| formula | system | theory | remark | result |
|---|---|---|---|---|
| the gas-phase protolysis BBr3 + CH3CH2OH → BBr2OCH2CH3 + HBr | - | PW6B95-D3(BJ)//ωB97X-D3(BJ) | the same calculation in ωB97M-V missed its lab check on activation energies | activation enthalpy at 298 K (from separated reactants, singlet path) 6.2 kJ/mol |
| gas-phase conversion of MoCl3F to MoCl2F2 via protonolysis by HF with release of HCl | - | CCSD(T)//ωB97X-D3(BJ) | the same calculation in ωB97M-V missed its lab check on activation energies; its basis overbinds saddles with such heavy atoms, so the barrier is probably too low | activation enthalpy at 298 K (from separated reactants, triplet path) 40.4 kJ/mol |
| the gas-phase protolysis Ti(CH3CH(CH3)O)4 + HCl → Ti(CH3CH(CH3)O)3Cl + CH3CH(CH3)OH | - | PBE0-D3(BJ)//ωB97X-D3(BJ) | the same calculation in ωB97M-V missed its lab check on activation energies; the saddle lies below the separated products | activation enthalpy at 298 K (from separated reactants, singlet path) -39.0 kJ/mol |
| gas-phase reaction between W(CH3)6 and atomic O yielding W(CH2)(CH3)5 and OH by abstraction | - | PBE0-D3(BJ)//ωB97X-D3(BJ) (ωB97X-V for some structures) | the same calculation in ωB97M-V missed its lab check on activation energies | activation enthalpy at 298 K (from separated reactants, triplet path) -19.1 kJ/mol |
| gas-phase ligand exchange InCl3 + Si(CH3)3(N(CH3)2) → In(N(CH3)2)Cl2 + SiCl(CH3)3 | - | PBE0-D3(BJ)//ωB97X-D3(BJ) | not checked against measurements; the saddle lies below the separated products | activation enthalpy at 298 K (from separated reactants, singlet path) 24.8 kJ/mol |
| addition W((CH3)3CN)2(N(CH3)2)2(g) + N2H4(g) → W((CH3)3CNH)((CH3)3CN)(N(CH3)2)2(NH2NH)(g) | - | PBE0-D3(BJ)//ωB97X-D3(BJ) | not checked against measurements | activation enthalpy at 298 K (from separated reactants, singlet path) 71.1 kJ/mol |
| gas-phase conversion of ReF6 to ReF5I via protonolysis by HI with release of HF | - | CCSD(T)//ωB97X-D3(BJ) | the same calculation in ωB97M-V missed its lab check on activation energies; strong spin-orbit coupling is left out; its basis overbinds saddles with such heavy atoms, so the barrier is probably too low | activation enthalpy at 298 K (from separated reactants, doublet path) 105.8 kJ/mol |
| gas-phase conversion of RuO(NH2)2F2 to RuO(NH2)3F via protonolysis by NH3 with release of HF | - | PW6B95-D3(BJ)//ωB97X-D3(BJ) (ωB97X-V for some structures) | the same calculation in ωB97M-V missed its lab check on activation energies | activation enthalpy at 298 K (from separated reactants, singlet path) 28.1 kJ/mol |
| ligand-exchange pathway from TaH2I3 + AlH3 to TaH3I2 + AlH2I in the gas phase | - | PW6B95-D3(BJ)//ωB97X-D3(BJ) | not checked against measurements; the saddle lies below the separated products | activation enthalpy at 298 K (from separated reactants, singlet path) -126.0 kJ/mol |
| gas-phase ligand exchange MoO2(acac)2 + Al(CH3)2Cl → MoO2(acac)Cl + Al(acac)(CH3)2 | acac: acetylacetonate | PBE0-D3(BJ)//ωB97X-D3(BJ) | not checked against measurements | activation enthalpy at 298 K (from separated reactants, singlet path) -69.2 kJ/mol |
| ligand-exchange pathway from WOF4 + SiH2Cl2 to WH(O)F3 + SiHCl2F in the gas phase | - | CCSD(T)//ωB97X-D3(BJ) (ωB97X-V for some structures) | not checked against measurements; its basis overbinds saddles with such heavy atoms, so the barrier is probably too low | activation enthalpy at 298 K (from separated reactants, singlet path) 71.4 kJ/mol |
| ligand-exchange pathway from SnCl4 + Ga(CH3)3 to Sn(CH3)Cl3 + Ga(CH3)2Cl in the gas phase | - | r2SCAN-D4//ωB97X-D3(BJ) | not checked against measurements | activation enthalpy at 298 K (from separated reactants, singlet path) 8.3 kJ/mol |
| the gas-phase protolysis Ta(NH2)3I2 + NH3 → Ta(NH2)4I + HI | - | CCSD(T)//ωB97X-D3(BJ) | the same calculation in ωB97M-V missed its lab check on activation energies; the saddle lies below the separated products; its basis overbinds saddles with such heavy atoms, so the barrier is probably too low | activation enthalpy at 298 K (from separated reactants, singlet path) 29.1 kJ/mol |
| the gas-phase abstraction In(CH3)3 + O → In(CH2)(CH3)2 + OH | - | r2SCAN-D4//ωB97X-D3(BJ) | the same calculation in ωB97M-V missed its lab check on activation energies; the saddle lies below the separated products | activation enthalpy at 298 K (from separated reactants, triplet path) -102.5 kJ/mol |
| Ir(CH2CHCH2)(CO)2 + CH3CH2I → Ir(CH2CHCH2)(C2H5)I(CO)2 (gas phase, oxidative addition) | - | r2SCAN-D4//ωB97X-D3(BJ) | the same calculation in ωB97M-V missed its lab check on activation energies; backside and radical paths weren't searched | activation enthalpy at 298 K (from separated reactants, singlet path) 122.9 kJ/mol |
| the gas-phase protolysis NbI5 + (CH3)2NNH2 → Nb(CH3N(CH3)NH)I4 + HI | - | PW6B95-D3(BJ)//ωB97X-D3(BJ) | the same calculation in ωB97M-V missed its lab check on activation energies; part of the path wasn't followed, so the barrier may be higher | activation enthalpy at 298 K (from separated reactants, singlet path) -6.9 kJ/mol |
| the gas-phase protolysis MoF5 + (CH3)2NNH2 → Mo(CH3N(CH3)NH)F4 + HF | - | r2SCAN-D4//ωB97X-D3(BJ) | the same calculation in ωB97M-V missed its lab check on activation energies; the saddle lies below the separated products | activation enthalpy at 298 K (from separated reactants, doublet path) -81.2 kJ/mol |
| the gas-phase protolysis Rh(CH2CHCHCH2)Cp + CH3SH → Rh(CH2CHCHCH2)(CH3S) + CpH | - | PW6B95-D3(BJ)//ωB97X-D3(BJ) | the same calculation in ωB97M-V missed its lab check on activation energies; the saddle lies below the separated products; part of the path wasn't followed, so the barrier may be higher | activation enthalpy at 298 K (from separated reactants, singlet path) 92.6 kJ/mol |
| gas-phase reaction MoH2Cp2 + Si(OCH3)(OSiH3)3 → MoH(CH3O)Cp2 + SiH(OSiH3)3 | second reactant: a molecular model of a methoxy group; surface modeled: silica | ωB97M-V//ωB97X-D3(BJ) | not checked against measurements | activation enthalpy at 298 K (from separated reactants, singlet path) 175.7 kJ/mol |
| gas-phase conversion of Ta(OH)2Cl3 to Ta(OH)3Cl2 via protonolysis by H2O with release of HCl | - | ωB97M-V//ωB97X-D3(BJ) | this method missed its lab check on activation energies | activation enthalpy at 298 K (from separated reactants, singlet path) -2.2 kJ/mol |
| the gas-phase ligand exchange RuHCl3 + SiH4 → RuH2Cl2 + SiH3Cl | - | r2SCAN-D4//ωB97X-D3(BJ) | not checked against measurements; a ground state's spin is unsure; spin-contaminated | activation enthalpy at 298 K (from separated reactants, singlet path) -10.6 kJ/mol |
| ligand-exchange pathway from TiF4 + In(CH3)3 to Ti(CH3)F3 + In(CH3)2F in the gas phase | - | CCSD(T)//ωB97X-D3(BJ) | not checked against measurements; the saddle lies below the separated products; a lower saddle may exist; its basis overbinds saddles with such heavy atoms, so the barrier is probably too low | activation enthalpy at 298 K (from separated reactants, singlet path) -15.0 kJ/mol |
| the gas-phase protolysis SnCl3F + HF → SnCl2F2 + HCl | - | PW6B95-D3(BJ)//ωB97X-D3(BJ) | the same calculation in ωB97M-V missed its lab check on activation energies | activation enthalpy at 298 K (from separated reactants, singlet path) 54.4 kJ/mol |
| silylation channel of the gas-phase MoOCl3 + SiH2Cl2 reaction leading to MoO(SiHCl2)Cl2 + HCl | - | ωB97M-V//ωB97X-D3(BJ) | not checked against measurements | activation enthalpy at 298 K (from separated reactants, doublet path) 112.9 kJ/mol |